First-principles data

## RuNiGe2 (space group P4/mmm, tetragonal), +3.6% shear strain between [110] and [001]
PBE results
electronic DOS in a window of about ±0.2 eV centered on the Fermi energy: 0.545 states/eV per atom
Fermi velocity averaged over the Fermi surface: 3.993 10⁵ m/s
strain-induced change in total energy: 1.571 meV/atom
tangential stress: 1.093 GPa

## SnNbGe2 (space group P-4m2, tetragonal)
LDA results
remark: doubtful: it includes the strain energy of another functional's geometry
E_form: 0.6 eV/atom

## sarcopside-type Ni3P2O8 (space group P2_1/c, monoclinic), +3% uniaxial strain along [010]
PBEsol results
max. atomic spin moment ms: 1.617 μ_B
strain-induced change in total energy: 4.947 meV/atom
longitudinal stress in uniaxial tension (+) or compression (−): 5.347 GPa

## HfWO5 (space group Pm, monoclinic)
r2SCAN results
calculated direct band gap: 1.186 eV

## Nb2Mo3 (space group I4/mmm)
PET-MAD-S 1.6 (machine-learned potential) results
elastic stiffness c44: 50.29 GPa
νH: 0.312
longitudinal sound speed in the polycrystalline material: 5.012 km/s
polycrystalline shear wave velocity: 2.619 km/s
Debye temperature (elastic): 341.7 K
expt.: Nb0.4Mo0.6 (alloy, bcc, Im-3m): Debye temperature = 429 K (calorimetric)

## In2AsSb (space group P3m1, trigonal)
SevenNet-l3i5 (machine-learned potential) results
V/N: 33 Å³ per atom

## MoNiSi4 (space group R-3m, rhombohedral), at 2.5 GPa
LAK results
remark: doubtful
electronic DOS in a window of about ±0.2 eV centered on the Fermi energy: 0.173 states/eV per atom

## ZrNbN2 (space group R-3m)
PBEsol results
remark: doubtful
E − E(P3m1 ordering): -11.23 meV/atom